When the mean spectrum of 8 random O atoms in amorphous indium gallium zinc oxide with an atomic ratio of In:Ga:Zn = 3:1:2 (pristine structure from quench run 1, 1 eV line broadening, absolute energy scale set by the measured peak of ZnO) is calculated with r2SCAN with half a core hole (remark: not checked against measurements; a learned potential made the glass), the peak cross-section of the O K-edge absorption (1st of 2 peaks) is 0.96 Mb and the peak cross-section of the O K-edge absorption (2nd of 2 peaks) is 0.86 Mb.